formula & system & functional & remark & result \\
\hline
wet-chemical oxidation of the Ge–Ge bond in the germanium model GeH(GeH$_{3}$)(OH)-GeH$_{3}$ with aqueous H$_{2}$O$_{2}$ as the oxidant & 3 further explicit waters, etchant at 1 mol/L, multistep oxidation & r2SCAN-D4/SMD//B3LYP-D4 & this method missed its lab check; ωB97M-V's barriers for Ge and SiGe are far above those from measured etch rates & Gibbs free energy barrier at 25 °C (largest rise from the reactants or any preceding minimum) 107.8 kJ mol⁻¹; log10 k (Eyring, per bond, k in s⁻¹, 25 °C, 1 M etchant) -6.1 \\
4H-SiC(000-1) with all other surface sites terminated by H & reaction SiH3* + H* → SiH2* + H2(g) (elimination from an adsorbed fragment; the group's H leaves with the other site's H) at two neighbouring top atoms (C-SiH3 and C-H), 0.98 nm² cell & r2SCAN+rVV10 & its k-points omit Γ, so the gap may be too wide & ε$_{HOMO}$ of the starting slab relative to the vacuum level -4.56 eV; slab LUMO energy relative to vacuum before the reaction step -1.32 eV; highest occupied level of the slab relative to the vacuum level after the reaction and removal of any gaseous product -4.54 eV \\